amorphous Ga-Zn oxide (Ga:Zn = 5:1), Ga atom (with a share of the trapped electrons; neighbours O at 1.85, 1.90 and 1.92 Å; nearest metal Ga at 2.45 Å; 1.62 Å from the defect) at an O vacancy with one H 2.1 Å away (charge -1; as H on metal; the missing O was bonded to 3 Ga; the metals nearest to the vacant site are Ga at 1.5 Å, Ga at 1.6 Å, Ga at 2.1 Å, Ga at 3.2 Å and Zn at 3.3 Å) | r2SCAN (remark: a learned potential made the glass; metals trap two of the electrons) | gain ΔNs in sphere-integrated s-state occupation, referenced to the same atom in the defect-free system 0.10